compound & symmetry & case & experiment & functional & remark & result \\
\hline
CaZrS3(010) surface & Pnma & t_film = 5.5 Å & - & LDA & - & conduction band minimum below the vacuum level 4.62 eV \\
hexagonal ZnS(10-10) surface & - & t_film = 6.6 Å & ZnS (phase not stated): ionisation energy = 7.5 eV (photothreshold) & PBE+D3(BJ) & - & E_vac − E_VBM 5.95 eV \\
CsRbSnBr6 & F-43m & - & - & PBEsol & - & E_form -1.40 eV atom⁻¹ \\
InGaP2 & P3m1 & (11-20) surface, 4.0 Å film & - & PBE & - & conduction band minimum below the vacuum level 3.73 eV \\
ordered Sc0.875Al0.125N & Cmmm & Sc-site Mn (site 3 of 3), 1 out of 14 & - & LDA & doubtful: the moment doesn't fit the electron count, so bands are partly filled on this k-mesh & computed HOMO-LUMO gap 0.000 eV \\
RhNiAs & P4/nmm & (100) surface, 8.9 Å film & - & PBEsol & - & surface energy γ 1.78 J m-2 \\
TiNbGe4 & Amm2 & neutral C interstitial, 30-site supercell, all Δμ = 0 relative to the elemental phases & - & r²SCAN+D3(BJ) & doubtful: it includes the strain energy of another functional's geometry & E_f 2.42 eV \\
CaPbS2 & R-3m & (11-20) surface, 8.1 Å film & - & HSE06@PBE & - & conduction band minimum below the vacuum level 2.29 eV \\
ordered Ba2MgInSi1.5Ge0.5 & Fmm2 & - & - & PBEsol & - & cell volume per atom 29.8 Å^3/atom \\
ordered BaSe0.75S0.25 & Pm-3m & - & - & PBE & - & electron effective mass 0.43 m0 \\
MgGeO3 & C2/m & (100) surface, 10.7 Å film & - & PBEsol & - & E_vac − E_VBM 6.60 eV \\
MnO & R-3m & neutral Mn vacancy, 28-atom cell & - & AM05 & - & net spin magnetic moment per cell 3 μB; largest single-site spin moment (m_max) 3.957 μB \\
GeSi3C3Sn & Cm & - & - & PBEsol & - & cell volume per atom 13.8 Å^3/atom \\
CoNiSi4(100) surface & Pmmn & t_film = 5.7 Å & - & r²SCAN & doubtful & DOS within ~0.2 eV of EF 0.479 states/eV per atom \\
Li3Al2GaO6(10-10) surface & P31m & t_film = 4.6 Å & - & PBE & - & mean distance to the closest neighbouring atom 1.773 Å; slab thickness between the outermost nuclei 3.410 Å; shortest interatomic distance 1.672 Å \\
Mg4AsBrCl4 & Amm2 & - & - & r²SCAN & - & crystal density 2.579 g/cm³; mean distance to the closest neighbouring atom 2.505 Å; a 5.241 Å; lattice constant b 13.21 Å; lattice parameter c 7.326 Å; average bond length from Cl to its 3 closest atoms 2.533 Å \\
ordered AgAl0.5In0.5O2 & P-31m & - & - & PBE & doubtful: it includes the strain energy of another functional's geometry & E_mix (ref. AgInO2 and AgAlO2, both P63/mmc) 42.36 meV/atom \\
CaGe2(11-20) surface & P-3m1 & t_film = 18.3 Å & - & HSE03 & doubtful: the k-mesh, or the interpolation on it, may be too coarse & electron work function 3.96 eV \\
ordered SnSe1.75S0.25 & R3m & - & - & PBE & doubtful & mh* (harmonic average over directions) 0.683 m0 \\
CaPtGa(010) surface & Pnma & t_film = 6.6 Å & - & r²SCAN & - & electron work function 3.29 eV \\
β-Y2Si2O7 & C2/m & (110) surface, 16.3 Å film & - & HSE06@PBE & - & computed Eg 5.89 eV \\
MoSi2-type Au2Al(001) surface & - & t_film = 17.4 Å & bulk Au2Al (phase not stated): band gap = 0 eV (metallic, no gap) & LDA & - & computed Eg 0.00 eV \\
ordered Cs3OI0.5Cl0.5 & P-6m2 & - & - & PBE & - & E_form -1.35 eV atom⁻¹ \\
Sb2OTe2 & C2/m & sheet, 1 monolayer & - & PBE+D3(BJ) & - & conduction band minimum below the vacuum level 3.75 eV \\